Simulation summary

MACE-MPA-0 (machine-learned potential) gives a neutral titanium monovacancy (V(Ti)) (15-fold site) in Ti10FeSb5 (space group C2) (relative to the pure elements, supercell of 32 atoms) an E_f of 1.51 eV.
PBEsol gives the (010) Co2V2O7 surface (space group C2/m) (d_slab = 4.2 Å) an electronic DOS in a window of about ±0.2 eV centered on the Fermi energy of 0.714 states/eV per atom, a spin polarization near the Fermi level of -82.92 % and a highest spin moment of any atom of 2.337 μB.
r2SCAN gives the (010) Ba2ZnSn surface (space group P21/m) (d_slab = 9.6 Å) an electron affinity χ of 2.27 eV.
PBEsol gives a neutral cadmium monovacancy (V(Cd)) (site 2 of 2) in Mg2Cd2ZnTe5 (space group Cm) (relative to the pure elements, supercell of 40 atoms) an E_f of 2.54 eV.
PBEsol predicts that the (010) Ba5SnS6 surface (space group C2/m) (d_slab = 6.6 Å) has an electron affinity χ of 2.08 eV.
LDA predicts that Sc4As2PSe (space group P4/mmm) has a ΔEf of -1.60 eV atom⁻¹.
HSE06 predicts that ScIn3S6 (space group P21/m) has a calculated largest spacing between adjacent energy levels near the Fermi level of 2.079 eV and a calculated electronic gap between occupied and empty levels of 2.079 eV.
PBEsol predicts that the (001) ScHfNi surface (space group Pnma) (d_slab = 15.3 Å) has a calculated energy gap of 0.00 eV.
rVV10 gives substitutional phosphorus on the nitrogen site (P(N)) (2-fold site) in KN2O2SF5 (space group P21/m) (1 out of 8) a ΔE_sub of -0.34 eV.
MS-B86bl gives substitutional bismuth on the tin site (Bi(Sn)) in SnGeSe3 (space group P-31m) (1 out of 6) (remark: doubtful: the cells may differ in a second way, such as a distortion that only some of them made, so their differences needn't come from the stated change) an electronic DOS in a window of about ±0.4 eV centered on the Fermi energy of 0.274 states/eV per atom.
PBEsol gives the (10-10) surface of Nb2FeGa3 (space group P63/mmc) (8.7 Å film) a mean nearest-neighbour (NN) spacing of 2.559 Å, a geometric slab thickness excluding atomic radii of 7.591 Å and a minimum atomic pair distance r_min of 2.446 Å.
r2SCAN predicts that neutral selenium on the sulfur site (Se(S)) (site 1 of 2) in Pb6S2Se3Te (space group P3m1) (relative to the pure elements, supercell of 36 atoms) has an E_f of 0.01 eV.
LDA predicts that the (0001) Fe3Ni surface (space group R-3m) (d_slab = 4.8 Å) has an electronic DOS in a window of about ±0.2 eV centered on the Fermi energy of 1.090 states/eV per atom, a spin polarization near the Fermi level of -61.44 % and a highest spin moment of any atom of 2.969 μB.
PET-MAD-S 1.6 (machine-learned potential) predicts that substitutional lithium on the gold site (Li(Au)) in AuCu3 (space group Pmmm) (1 out of 8) has a ΔE_sub of -0.41 eV.
r2SCAN predicts that the (100) BaH2TeO2F4 surface (space group Pmn21) (d_slab = 12.3 Å) has an electron affinity χ of 1.82 eV.
r2SCAN predicts that the (100) RbCaCl3 surface (space group I4/mcm) (d_slab = 7.4 Å) has a mean nearest-neighbour (NN) spacing of 2.778 Å, a geometric slab thickness excluding atomic radii of 6.505 Å and a minimum atomic pair distance r_min of 2.590 Å.